Calculated properties

* clean (0001) surface of ruthenium, MoO2Cl2 adsorbed on a full inhibitor layer of trimethoxy(propyl)silane (bound by Si(nPr)(OMe)3 → SiC6H15O3* + ½ H2; 1.9 per nm²), less one molecule per cell,, 1.57 nm² cell: transition-state theory on r²SCAN+rVV10 (remark: not checked against measurements; with estimated vibrations) Arrhenius activation energy of molecular desorption (400 °C) 3.29 eV, log10 of the prefactor of molecular desorption in s⁻¹ (400 °C) 17.4, log10 of the rate constant of molecular desorption in s⁻¹ (250 °C) -14.3, log10 of the rate constant of molecular desorption in s⁻¹ (400 °C) -7.2, log10 of the rate constant of molecular desorption in s⁻¹ (550 °C) -2.7
* clean (110) surface of tungsten, trimethylaluminium adsorbed on a full inhibitor layer of bis(dimethylamino)dimethylsilane (bound by SiMe2(NMe2)2 → SiC4H12N* + C2H6N*; 1.3 per nm²), 1.48 nm² cell: transition-state theory on optB88-vdW//r²SCAN+rVV10 (remark: not checked against measurements; with estimated vibrations) Arrhenius activation energy of molecular desorption (250 °C) 0.47 eV, log10 of the rate constant of molecular desorption in s⁻¹ (150 °C) 10.2, log10 of the rate constant of molecular desorption in s⁻¹ (250 °C) 11.3, log10 of the rate constant of molecular desorption in s⁻¹ (350 °C) 12.1
* amorphous SiO$_2$ surface with an OH density of 4.1 nm⁻², tetrakis(dimethylamido)titanium adsorbed, 1.45 nm² cell: transition-state theory on rev-vdW-DF2//r²SCAN+rVV10 (remark: not checked against measurements; one patch of a glass that a learned potential made; the slab has a lower form) Arrhenius activation energy of molecular desorption (250 °C) 1.07 eV, log10 of the rate constant of molecular desorption in s⁻¹ (150 °C) 7.6, log10 of the rate constant of molecular desorption in s⁻¹ (250 °C) 10.0, log10 of the rate constant of molecular desorption in s⁻¹ (350 °C) 11.7, log10 of the rate constant of molecular desorption in s⁻¹ (450 °C) 12.8
* amorphous Ta$_2$O$_5$ surface with an OH density of 4.7 nm⁻², tetrakis(dimethylamido)hafnium adsorbed, 1.27 nm² cell: transition-state theory on optB88-vdW//r²SCAN+rVV10 (remark: not checked against measurements; one patch of a glass that a learned potential made; the slab has a lower form) Arrhenius activation energy of molecular desorption (250 °C) 2.03 eV, log10 of the rate constant of molecular desorption in s⁻¹ (150 °C) -1.3, log10 of the rate constant of molecular desorption in s⁻¹ (250 °C) 3.3, log10 of the rate constant of molecular desorption in s⁻¹ (350 °C) 6.5, log10 of the rate constant of molecular desorption in s⁻¹ (450 °C) 8.7
* a-Si$_3$N$_4$ slab terminated by NH$_2$ (4.3 nm⁻²) and NH (4.3 nm⁻²), p-toluidine adsorbed, 1.16 nm² cell: transition-state theory on r²SCAN+rVV10 (remark: not checked against measurements; one patch of a glass that a learned potential made; the slab has a lower form) Arrhenius activation energy of molecular desorption (250 °C) 0.79 eV, log10 of the prefactor of molecular desorption in s⁻¹ (250 °C) 18.0, log10 of the rate constant of molecular desorption in s⁻¹ (150 °C) 8.5, log10 of the rate constant of molecular desorption in s⁻¹ (250 °C) 10.3, log10 of the rate constant of molecular desorption in s⁻¹ (350 °C) 11.5, log10 of the rate constant of molecular desorption in s⁻¹ (450 °C) 12.4
* amorphous HfO$_2$ surface with an OH density of 6.7 nm⁻², tetrakis(dimethylamido)hafnium adsorbed, 1.19 nm² cell: transition-state theory on HSE06-D3(BJ)//r²SCAN+rVV10 (remark: not checked against measurements; includes a rearrangement of the surface; one patch of a glass that a learned potential made) Arrhenius activation energy of molecular desorption (250 °C) 2.00 eV, log10 of the rate constant of molecular desorption in s⁻¹ (150 °C) -0.3, log10 of the rate constant of molecular desorption in s⁻¹ (250 °C) 4.3, log10 of the rate constant of molecular desorption in s⁻¹ (350 °C) 7.4, log10 of the rate constant of molecular desorption in s⁻¹ (450 °C) 9.6
* clean (111) surface of copper, HfCl4 adsorbed on a full inhibitor layer of methanesulfonic acid (bound by MeSO3H → CH3SO3* + ½ H2; 5.4 per nm²), less one molecule per cell,, 1.48 nm² cell: transition-state theory on r²SCAN+rVV10 (remark: not checked against measurements; the inhibitors move aside, over an unknown barrier; the reference layer relaxed to a lower form; with estimated vibrations) Arrhenius activation energy of molecular desorption (250 °C) 2.15 eV, log10 of the prefactor of molecular desorption in s⁻¹ (250 °C) 16.8, log10 of the rate constant of molecular desorption in s⁻¹ (150 °C) -8.8, log10 of the rate constant of molecular desorption in s⁻¹ (250 °C) -3.9, log10 of the rate constant of molecular desorption in s⁻¹ (350 °C) -0.6
* amorphous Al$_2$O$_3$ surface with an OH density of 7.2 nm⁻², benzoic acid adsorbed, 1.11 nm² cell: transition-state theory on ωB97M-V//r²SCAN+rVV10 (remark: not checked against measurements; includes a surface proton's move; one patch of a glass that a learned potential made; the slab has a lower form) Arrhenius activation energy of molecular desorption (250 °C) 1.56 eV, log10 of the rate constant of molecular desorption in s⁻¹ (150 °C) 0.4, log10 of the rate constant of molecular desorption in s⁻¹ (250 °C) 3.9, log10 of the rate constant of molecular desorption in s⁻¹ (350 °C) 6.3, log10 of the rate constant of molecular desorption in s⁻¹ (450 °C) 8.1
* amorphous TiO$_2$ surface with an OH density of 4.1 nm⁻², MoCl5 adsorbed on a full inhibitor layer of butylphosphonic acid (bound by BuPO3H2 + OH* → PC4H10O3* + H2O; 3.4 per nm²), 1.46 nm² cell: transition-state theory on rev-vdW-DF2//r²SCAN+rVV10 (remark: not checked against measurements; one patch of a glass that a learned potential made; with estimated vibrations) Arrhenius activation energy of molecular desorption (400 °C) 0.54 eV, log10 of the rate constant of molecular desorption in s⁻¹ (250 °C) 11.3, log10 of the rate constant of molecular desorption in s⁻¹ (400 °C) 12.5, log10 of the rate constant of molecular desorption in s⁻¹ (550 °C) 13.2
* wurtzite-type CoO(0001) surface with a bridging OH coverage of 5.7 nm⁻² (model of the native oxide of Co), HfCl4 adsorbed on a full inhibitor layer of aniline (bound by aniline + OH* → C6H6N* + H2O; 3.6 per nm²), 1.40 nm² cell: transition-state theory on HSE06-D3(BJ)//r²SCAN+rVV10 (remark: not checked against measurements; with estimated vibrations) Arrhenius activation energy of molecular desorption (250 °C) 2.62 eV, log10 of the rate constant of molecular desorption in s⁻¹ (150 °C) -13.3, log10 of the rate constant of molecular desorption in s⁻¹ (250 °C) -7.3, log10 of the rate constant of molecular desorption in s⁻¹ (350 °C) -3.3
* clean (110) surface of molybdenum, MoO2Cl2 adsorbed on a full inhibitor layer of methanethiol (bound by MeSH → CH3S* + ½ H2; 7.8 per nm²), less one molecule per cell,, 1.54 nm² cell: transition-state theory on rev-vdW-DF2//r²SCAN+rVV10 (remark: not checked against measurements; the inhibitors move aside, over an unknown barrier; with estimated vibrations) Arrhenius activation energy of molecular desorption (400 °C) 2.02 eV, log10 of the rate constant of molecular desorption in s⁻¹ (250 °C) -1.3, log10 of the rate constant of molecular desorption in s⁻¹ (400 °C) 3.1, log10 of the rate constant of molecular desorption in s⁻¹ (550 °C) 5.8
* clean TiN(100), MoCl5 adsorbed on a full inhibitor layer of butylamine (bound by BuNH2 → C4H10N* + ½ H2; 5.6 per nm²), 1.78 nm² cell: transition-state theory on r²SCAN+rVV10 (remark: not checked against measurements; the adsorbed precursor is ionized, so this holds only at about one per cell; with estimated vibrations) Arrhenius activation energy of molecular desorption (400 °C) 1.46 eV, log10 of the prefactor of molecular desorption in s⁻¹ (400 °C) 16.8, log10 of the rate constant of molecular desorption in s⁻¹ (250 °C) 2.7, log10 of the rate constant of molecular desorption in s⁻¹ (400 °C) 5.9, log10 of the rate constant of molecular desorption in s⁻¹ (550 °C) 7.9